r2SCAN+U gives LaCo<sub>2</sub>PaO<sub>6</sub> (space group R-3, rhombohedral) a basal-plane hole effective mass of 5.3 m₀ and a hole effective mass along c of 22 m₀.

r2SCAN+rVV10 gives Rb2LiAs (space group Cmcm) a hole effective mass along c of 3.4 m₀, an effective mass of holes in the a direction of 4.3 m₀ and a hole mass along the b-axis of 8.5 m₀.

r2SCAN+U gives Cs2VF6 (space group Cmcm) an effective mass of holes in the a direction of 22 m₀.

r2SCAN+U predicts that KMn<sub>2</sub>O<sub>4</sub> (space group P-1, triclinic) has a hole effective mass m<sub>h</sub>* at 11° from [010] of 1.2 m₀ and a m* of holes at 12° from the normal to (100) of 2.8 m₀.